Computed values

We ran HSE06 on r2SCAN geometries on a Zn atom (bonded to 3 O; to 4 O without the defect; 1.67 Å from the defect) at an O vacancy (charge 0; the missing O was bonded to 1 Ga and 2 Zn; nearest metals Ga at 1.5 Å, Zn at 1.7 Å, Zn at 1.9 Å, Ga at 2.7 Å and Ga at 2.7 Å) in amorphous InGaZnO4 (cooled at 270 K/ps) (remark: such values missed their lab check; a learned potential made the glass; includes a lasting rearrangement of the glass) and found that its ⁶⁷Zn C_Q is 14.5 MHz.